HSE06 on r2SCAN geometries predicts that a Ga atom (bonded to 4 O; 3.45 Å from the defect) at interstitial H (charge -1; as a hydroxyl; nearest metals Zn at 2.4 Å, Zn at 2.4 Å, In at 2.5 Å, Ga at 2.6 Å and In at 2.6 Å) in a-InGaZnO4 (cooling rate 270 K/ps) (remark: such values missed their lab check; a learned potential made the glass; metals trap two of the electrons, and in HSE06 such forms are almost never as stable as charge +1) has a quadrupole coupling C_Q of ⁷¹Ga of 13.4 MHz.